{"compound": "ordered Li2BiAlSe1.5S2.5", "space_group": "P1", "method": "r²SCAN", "hole mass (harmonic mean over directions) [m_e]": 0.949}
{"compound": "Y2Ag4In3", "space_group": "P-3m1", "method": "HLE17", "density of states within about 0.2 eV of the Fermi level [states/eV per atom]": 0.346}
{"compound": "Ba3Al2In4", "space_group": "C2/m", "method": "GGA-PBEsol", "remark": "without LO-TO splitting", "highest zone-center phonon frequency [cm-1]": 244}
{"compound": "Rh2O3(II)-type Fe2O3", "space_group": "Pbcn", "system": "-2.25% biaxial strain in the (100) plane, other dimensions held", "method": "SevenNet-0 (machine-learned potential)", "energy relative to the unstrained cell [meV/atom]": 8.146, "mean in-plane stress, positive in tension [GPa]": -5.404}
{"compound": "MnCo2Al", "space_group": "Fm-3m", "method": "optB88-vdW", "density of states within about 0.2 eV of the Fermi level [states/eV per atom]": 0.534, "mean Fermi velocity [10⁵ m/s]": 1.614, "spin polarisation near the Fermi level [%]": 84.66, "shear modulus (Hill average) [GPa]": 100.9, "Young's modulus (Hill average) [GPa]": 258.5, "elastic constant C11 [GPa]": 272.8}
{"compound": "scheelite strontium tungstate", "space_group": "I41/a", "system": "uniaxial [110] strain of +3%", "method": "AK13", "theoretical smallest direct gap [eV]": 4.968}
{"compound": "massicot (lead(II) oxide)", "system": "pressure: 2 GPa", "experiment": "PbO (massicot (β), Pbcm) at ambient pressure: band gap 2.8 eV (approximate value)", "method": "r2SCAN+rVV10", "theoretical band gap [eV]": 2.3}
{"compound": "TaV6", "space_group": "I4/mmm", "method": "r²SCAN", "volume [Å³/atom]": 14}